Computed values

r²SCAN predicts that ZnO (P63mc) (wurtzite structure, in tension along [2-1-10], other stresses relaxed) has a strain energy (at 15% tensile strain) of 83.2 meV/atom, a strain energy (at 17.5% tensile strain) of 107.6 meV/atom, a strain energy (at 18.8% tensile strain) of 119.8 meV/atom and a strain energy (at 20% tensile strain) of 131.2 meV/atom. r²SCAN predicts that an ordered alloy with As on 1 of 8 N sites in AlN (P63mc) (wurtzite structure, neutral Al8N7As cell of symmetry P3m1, in shear on (10-10) along [-12-10], other stresses relaxed) has a strain energy (at 1.4% shear strain) of 0.7 meV/atom, a strain energy (at 3.5% shear strain) of 4.6 meV/atom, a strain energy (at 7% shear strain) of 18.3 meV/atom, a strain energy (at 10.5% shear strain) of 40.0 meV/atom, a strain energy (at 14% shear strain) of 68.4 meV/atom and a strain energy (at 15.8% shear strain) of 84.3 meV/atom. r²SCAN predicts that HfO2 (P21/c) (baddeleyite structure, axes a < b < c, β = 100°, in compression along [001], other stresses relaxed) (remark: past the first instability in r2SCAN) has a strain energy (at 20% compressive strain) of 279.6 meV/atom, a strain energy (at 22% compressive strain) of 369.7 meV/atom, a strain energy (at 24% compressive strain) of 487.6 meV/atom, a strain energy (at 25% compressive strain) of 556.6 meV/atom and a strain energy (at 25.5% compressive strain) of 592.2 meV/atom. r²SCAN predicts that SiC (P63mc) (4H polytype, in biaxial tension in (11-20), equal strains in the plane, free along its normal) has a strain energy (at 0.8% biaxial strain) of 2.3 meV/atom, a strain energy (at 2% biaxial strain) of 14.4 meV/atom, a strain energy (at 4% biaxial strain) of 55.8 meV/atom, a strain energy (at 6% biaxial strain) of 121.2 meV/atom, a strain energy (at 8% biaxial strain) of 207.3 meV/atom and a strain energy (at 10% biaxial strain) of 310.7 meV/atom. r²SCAN gives carbon (#227) (under uniaxial compression along [110], all other stress components relaxed) a strain energy (at 0.8% compressive strain) of 1.4 meV/atom, a strain energy (at 2% compressive strain) of 8.9 meV/atom, a strain energy (at 4% compressive strain) of 37.0 meV/atom, a strain energy (at 6% compressive strain) of 86.9 meV/atom, a strain energy (at 8% compressive strain) of 161.4 meV/atom and a strain energy (at 10% compressive strain) of 263.3 meV/atom. r²SCAN gives gallium(III) arsenide (#216) (under uniaxial tension along [111], all other stress components relaxed) a strain energy (at 15% tensile strain) of 172.6 meV/atom and a strain energy (at 17.5% tensile strain) of 217.5 meV/atom. r²SCAN predicts that gallium(III) nitride (#186) (wurtzite-type, sheared along [0001] on (10-10) with the remaining stresses relaxed to zero) (remark: past the first instability in r2SCAN) has a strain energy (at 35% shear strain) of 389.5 meV/atom and a strain energy (at 36.8% shear strain) of 422.3 meV/atom. r²SCAN predicts that gallia (#12) (β-Ga₂O₃ prototype, setting b < c < a, β = 104°, tensile axis ∥ [010], other σij = 0) has a strain energy (at 1% tensile strain) of 0.8 meV/atom, a strain energy (at 2.5% tensile strain) of 5.3 meV/atom, a strain energy (at 5% tensile strain) of 20.4 meV/atom and a strain energy (at 7.5% tensile strain) of 43.2 meV/atom. r²SCAN predicts that an ordered alloy with C on 1 of 32 Si sites in elemental silicon (#227) (electrically neutral I-43m cell of Si31C, shear loading along [11-2] on (111), fully relaxed apart from the imposed shear) has a strain energy (at 42% shear strain) of 366.5 meV/atom. r²SCAN predicts that lithium metatantalate (#161) (LiNbO3-type crystal, [1-100] shear loading on (0001), cell otherwise free to relax) has a strain energy (at 15.8% shear strain) of 58.0 meV/atom and a strain energy (at 17.5% shear strain) of 66.8 meV/atom. r²SCAN gives ruthenium monoaluminide (#221) (uniaxial strain ⊥ (100), zero transverse strain) (remark: run without spin, though a magnetic state lies lower at the highest stress) a strain energy (at 1.2% tensile strain) of 1.9 meV/atom, a strain energy (at 3% tensile strain) of 11.8 meV/atom, a strain energy (at 6% tensile strain) of 44.5 meV/atom, a strain energy (at 9% tensile strain) of 94.4 meV/atom, a strain energy (at 12% tensile strain) of 158.2 meV/atom and a strain energy (at 15% tensile strain) of 233.4 meV/atom. r²SCAN gives molybdenum (#229) (shear plane (112), shear direction [11-1], remaining stresses zero) a strain energy (at 21% shear strain) of 229.6 meV/atom and a strain energy (at 24.5% shear strain) of 292.7 meV/atom. r²SCAN gives nickel monosilicide (#62) (MnP-type, b < a < c, equibiaxial tensile strain in the (010) plane, relaxed along the plane normal) a strain energy (at 4% biaxial strain) of 12.4 meV/atom, a strain energy (at 6% biaxial strain) of 24.1 meV/atom, a strain energy (at 8% biaxial strain) of 41.1 meV/atom, a strain energy (at 10% biaxial strain) of 65.4 meV/atom, a strain energy (at 12% biaxial strain) of 100.0 meV/atom and a strain energy (at 14% biaxial strain) of 144.4 meV/atom. r²SCAN predicts that barium titanium oxide (#99) (tetragonal perovskite structure, in shear on (010) along [100], other stresses relaxed) (remark: in r2SCAN the structure is unstable, or nearly so, even before it's strained) has a strain energy (at 1.4% shear strain) of 1.0 meV/atom, a strain energy (at 3.5% shear strain) of 6.5 meV/atom, a strain energy (at 7% shear strain) of 25.9 meV/atom, a strain energy (at 10.5% shear strain) of 58.3 meV/atom, a strain energy (at 14% shear strain) of 103.6 meV/atom and a strain energy (at 17.5% shear strain) of 162.0 meV/atom. r²SCAN gives Ta (Im-3m) (in compression along [110], other stresses relaxed) a strain energy (at 0.8% compressive strain) of 0.6 meV/atom, a strain energy (at 2% compressive strain) of 4.1 meV/atom, a strain energy (at 4% compressive strain) of 16.4 meV/atom, a strain energy (at 6% compressive strain) of 35.9 meV/atom, a strain energy (at 8% compressive strain) of 59.6 meV/atom and a strain energy (at 10% compressive strain) of 88.1 meV/atom. r²SCAN predicts that NiAl (Pm-3m) (in shear on (123) along [11-1], other stresses relaxed) has a strain energy (at 21% shear strain) of 91.4 meV/atom, a strain energy (at 24.5% shear strain) of 118.8 meV/atom, a strain energy (at 27% shear strain) of 139.6 meV/atom, a strain energy (at 28% shear strain) of 147.8 meV/atom, a strain energy (at 29.8% shear strain) of 162.0 meV/atom and a strain energy (at 31.5% shear strain) of 175.5 meV/atom. r²SCAN predicts that MoSi2 (I4/mmm) (C11b structure, in tension along [001], other stresses relaxed) has a strain energy (at 1% tensile strain) of 2.1 meV/atom, a strain energy (at 2.5% tensile strain) of 12.3 meV/atom, a strain energy (at 5% tensile strain) of 45.5 meV/atom and a strain energy (at 7.5% tensile strain) of 94.8 meV/atom. r²SCAN gives Ge (Fd-3m) (in shear on (001) along [110], other stresses relaxed) a strain energy (at 1.4% shear strain) of 0.9 meV/atom, a strain energy (at 3.5% shear strain) of 5.8 meV/atom, a strain energy (at 7% shear strain) of 22.9 meV/atom, a strain energy (at 10.5% shear strain) of 50.5 meV/atom, a strain energy (at 14% shear strain) of 87.1 meV/atom and a strain energy (at 17.5% shear strain) of 132.0 meV/atom. r²SCAN gives Ru (P63/mmc) (in tension along [10-11], other stresses relaxed) a strain energy (at 1% tensile strain) of 2.0 meV/atom, a strain energy (at 2.5% tensile strain) of 12.4 meV/atom, a strain energy (at 5% tensile strain) of 46.7 meV/atom, a strain energy (at 7.5% tensile strain) of 96.4 meV/atom, a strain energy (at 8.8% tensile strain) of 124.8 meV/atom and a strain energy (at 10% tensile strain) of 154.3 meV/atom. r²SCAN predicts that copper (#225) (shear plane (111), shear direction [11-2], remaining stresses zero) has a strain energy (at 1.4% shear strain) of 0.3 meV/atom, a strain energy (at 3.5% shear strain) of 1.5 meV/atom, a strain energy (at 7% shear strain) of 5.4 meV/atom, a strain energy (at 10.5% shear strain) of 10.8 meV/atom, a strain energy (at 12.2% shear strain) of 13.8 meV/atom and a strain energy (at 14% shear strain) of 16.8 meV/atom. r²SCAN gives titanium disilicide (#70) (C54 structure, axes b < a < c, in compression along [010], other stresses relaxed) a strain energy (at 12% compressive strain) of 254.7 meV/atom. r²SCAN predicts that scandium trialuminide (#221) (L12 structure, in shear on (111) along [1-10], other stresses relaxed) has a strain energy (at 1.4% shear strain) of 0.9 meV/atom, a strain energy (at 3.5% shear strain) of 5.4 meV/atom, a strain energy (at 7% shear strain) of 20.8 meV/atom, a strain energy (at 10.5% shear strain) of 43.7 meV/atom, a strain energy (at 14% shear strain) of 70.4 meV/atom and a strain energy (at 17.5% shear strain) of 99.7 meV/atom. r²SCAN predicts that indium(III) phosphide (#216) (shear plane (111), shear direction [11-2], remaining stresses zero) has a strain energy (at 1.4% shear strain) of 0.4 meV/atom, a strain energy (at 3.5% shear strain) of 2.6 meV/atom, a strain energy (at 7% shear strain) of 9.8 meV/atom, a strain energy (at 10.5% shear strain) of 21.3 meV/atom, a strain energy (at 14% shear strain) of 36.4 meV/atom and a strain energy (at 17.5% shear strain) of 54.6 meV/atom. r²SCAN predicts that ZrN (Fm-3m) (in shear on (001) along [110], other stresses relaxed) has a strain energy (at 1.4% shear strain) of 0.9 meV/atom, a strain energy (at 3.5% shear strain) of 5.9 meV/atom, a strain energy (at 7% shear strain) of 23.6 meV/atom, a strain energy (at 10.5% shear strain) of 53.8 meV/atom, a strain energy (at 14% shear strain) of 96.6 meV/atom and a strain energy (at 17.5% shear strain) of 151.5 meV/atom. r²SCAN predicts that aluminium (#225) (shear plane (110), shear direction [1-10], remaining stresses zero) (remark: past the first instability in r2SCAN) has a strain energy (at 20% shear strain) of 70.0 meV/atom, a strain energy (at 21% shear strain) of 76.4 meV/atom, a strain energy (at 21.9% shear strain) of 81.9 meV/atom, a strain energy (at 22.8% shear strain) of 87.2 meV/atom and a strain energy (at 24.5% shear strain) of 96.8 meV/atom.